| Crystal | System | Functional | Remark | Activation energy relative to the separately adsorbed reactants [eV] |
|---|---|---|---|---|
| the reaction MoF6* + H* → MoF5* + HF* on Si-terminated tetragonal MoSi2(112) | - | r²SCAN+rVV10//rev-vdW-DF2 | the same calculation in rev-vdW-DF2 missed its lab check; a much lower path may exist; only an estimate, as no saddle converged; further bonds break past the saddle | 2.68 |
| surface reaction HCOOH(ads) + O(ads) → HCOO(ads) + OH(ads) on Ru(10-11) | - | optB88-vdW//rev-vdW-DF2 | the same calculation in rev-vdW-DF2 missed its lab check | 0.11 |
| reaction Co(tmeda)Cl2* + Si* → Co(tmeda)Cl* + SiCl* on Co/Si-terminated CoSi(100) | tmeda: tetramethylethylenediamine | r²SCAN+rVV10//rev-vdW-DF2 | the same calculation in rev-vdW-DF2 missed its lab check; the energy of spin polarization is rev-vdW-DF2's; the slab's lower magnetic state isn't used | 0.43 |
| reaction Ir(MeCp)(chd)* + O* → Ir(cyclo[C(CH2)CHCHCHCH])(chd)* + OH* on Ir(211) | chd: 1,3-cyclohexadiene | rev-vdW-DF2 | this method missed its lab check | 2.18 |
| surface reaction CH₃NCH(ads) + O(ads) → CH₃NC(ads) + OH(ads) on Mo(321) | - | optB88-vdW//rev-vdW-DF2 | the same calculation in rev-vdW-DF2 missed its lab check | 1.38 |
| elementary step *RhCl₃ + *AlH₂ → *AlH₂Cl + *RhCl₂ on the Rh(111) surface | - | rev-vdW-DF2 | this method missed its lab check; a bond is so stretched that an adsorbate may be little more than its pieces; only an estimate, as no saddle converged | 0.10 |
| reaction Sc(Me-amd)Cp2* + H* → ScCp2* + HMe-amd* on Al/Sc-terminated Al3Sc(111) | HMe-amd: N,N'-dimethylacetamidine, Me-amd: N,N'-dimethylacetamidinate | optB88-vdW//rev-vdW-DF2 | the same calculation in rev-vdW-DF2 missed its lab check; only an estimate, as no saddle converged | 2.58 |
| surface reaction Mo(OH)* + H* → Mo* + H₂O* on the Si-terminated Mo₅Si₃(110) surface | - | optB88-vdW//rev-vdW-DF2 | the same calculation in rev-vdW-DF2 missed its lab check; probably too high; only an estimate, as no saddle converged | 1.95 |
| surface reaction CH₃CO(ads) + O(ads) → CH₂CO(ads) + OH(ads) on Co(0001) | - | RPBE//rev-vdW-DF2 | - | 1.28 |
| Ti(C5H5)Cl3(ad) + AlI₂(ad) → Ti(C5H5)Cl2(ad) + AlClI₂(ad) on γ-TiAl(110) (Al-terminated) | - | RPBE//rev-vdW-DF2 | may include the slab's own magnetism; the saddle is only one stage's, and another may be higher; DFT didn't follow the whole path; further bonds break past the saddle | 0.48 |
| surface reaction CH₃NCH₂(ads) + O(ads) → CH₃NCH(ads) + OH(ads) on Cu(111) | - | RPBE//rev-vdW-DF2 | a lower minimum lies just before the saddle | 0.91 |
| surface reaction CH₃CH(ads) + O(ads) → CH₂CH(ads) + OH(ads) on Ni(111) | - | r²SCAN+rVV10//rev-vdW-DF2 | the same calculation in rev-vdW-DF2 missed its lab check | 1.16 |
| the reaction Al(C2H5)3* + RuCl2(CO)3* → Al(C2H5)3Cl* + RuCl(CO)3* on Al-terminated RuAl(100) | - | rev-vdW-DF2 | this method missed its lab check; only an estimate, as no saddle converged | 0.19 |
| surface reaction Al(CH₃)₃Cl(ads) + Rh(CO)₂(ads) → Al(CH₃)₂Cl(ads) + Rh(CH₃)(CO)₂(ads) on Al/Rh-terminated RhAl(110) | - | r²SCAN+rVV10//rev-vdW-DF2 | the same calculation in rev-vdW-DF2 missed its lab check; a pose with a barely broken bond is lower | 0.90 |
| reaction of Ir(CH₃CH(CH₂)CH₃)(CO)₃* with H* to form Ir(CO)₃* and CH₃CH(CH₃)CH₃* on Al/Ir-terminated IrAl(110) | - | r²SCAN+rVV10//rev-vdW-DF2 | the same calculation in rev-vdW-DF2 missed its lab check | 1.23 |
| reaction Sc(Me-amd)* + H* → Sc* + HMe-amd* on Sc/Si-terminated ScSi(010) (axes c < a < b) | HMe-amd: N,N'-dimethylacetamidine, Me-amd: N,N'-dimethylacetamidinate | rev-vdW-DF2 | this method missed its lab check; the program warned about an electronic state | 2.68 |
| surface reaction CH₃CCH₃(ads) + O(ads) → CH₃CCH₂(ads) + OH(ads) on W(110) | - | RPBE//rev-vdW-DF2 | - | 1.23 |
| the reaction TiCl4* + AlH3* → AlH3Cl* + TiCl3* on Al-terminated Al3Ti(110) | - | RPBE//rev-vdW-DF2 | - | 0.67 |
| reaction SiN(CH3)2* + H* → HN(CH3)2* + Si* on Si-terminated C54-TiSi2(111) | - | optB88-vdW//rev-vdW-DF2 | the same calculation in rev-vdW-DF2 missed its lab check; the saddle is only one stage's, and another may be higher; DFT didn't follow the whole path | 1.02 |
| reaction TaF₂* + H* → TaF* + HF* on Si-terminated TaSi₂(10-12) | - | r²SCAN+rVV10//rev-vdW-DF2 | the same calculation in rev-vdW-DF2 missed its lab check; the saddle is only one stage's, and another may be higher; DFT didn't follow the whole path | 1.63 |
| surface reaction Ti(CH₃)(NH)Cl₃(ads) + H(ads) → Ti(NH)Cl₃(ads) + CH₄(ads) on N/Ti-terminated TiN(100) | - | optB88-vdW//rev-vdW-DF2 | the same calculation in rev-vdW-DF2 missed its lab check | 1.11 |
| reaction ZrCl4* + Si* → ZrCl3* + SiCl* on Si-terminated ZrSi2(021) (axes c < a < b) | - | r²SCAN+rVV10//rev-vdW-DF2 | the same calculation in rev-vdW-DF2 missed its lab check | 0.71 |
| reaction Ni(tmeda)Cl2* + Si* → Ni(tmeda)Cl* + SiCl* on Ni/Si-terminated NiSi(111) | tmeda: tetramethylethylenediamine | rev-vdW-DF2 | this method missed its lab check; the surface itself rearranges; a much lower path may exist; only an estimate, as no saddle converged; further bonds break past the saddle | 1.48 |
| Co(tmeda)Cl₂ + Al(CH₃)₂Cl → Co(tmeda)Cl + Al(CH₃)₂Cl₂ with each species adsorbed on Al/Co-terminated CoAl(110) | tmeda: tetramethylethylenediamine | RPBE//rev-vdW-DF2 | may include the slab's own magnetism; close to its periodic image, so may depend on the cell's size; only an estimate, as no saddle converged; further bonds break past the saddle | 1.18 |